First-principles data

| crystal | symmetry | method | remark | formation energy referenced to the C2/m phases of InAlS2 and InAlSe2 [meV atom⁻¹] |
|---|---|---|---|---|
| In2Al2Se3S | Cm | LDA | doubtful: it includes the strain energy of another functional's geometry | 6.991 |